Q: What does LAK give for Ga₂AlInO₆ [Pm, #6] (2 + 2 superlattice) (remark: doubtful: it includes the strain energy of another functional's geometry)?
A: The heat of formation is -2.35 eV/atom.

Q: What does PBE give for Ti₄Ta₂AlCrC₄ [P6̄m2, #187] (1 + 1 superlattice) (remark: doubtful: it includes the strain energy of another functional's geometry)?
A: The heat of formation is -0.63 eV/atom.

Task: estimate the LDA result for Y2MnNiO6 [P-6m2] (1 + 1 superlattice).
Answer: heat of formation -2.68 eV/atom

Q: What does PBE give for Mg4ZnCdAs4 [P-4m2] (2 + 2 superlattice)?
A: The heat of formation is -0.38 eV/atom.

Task: estimate the PBE result for Ta₂TiWC₂N₂ [P3m1, #156] (1 + 1 superlattice).
Answer: heat of formation -0.59 eV/atom

Task: estimate the MACE-MPA-0 (machine-learned potential) result for Al₂B₂N₂AsP [P3m1, #156] (1 + 1 superlattice).
Answer: heat of formation -0.64 eV/atom

Task: estimate the SevenNet-0 (machine-learned potential) result for Be2Fe2CoNiSi2 [P-4m2] (2 + 2 superlattice).
Answer: heat of formation -0.50 eV/atom

Task: estimate the PBEsol result for calcite-type ScBO₃.
Answer: heat of formation -3.11 eV/atom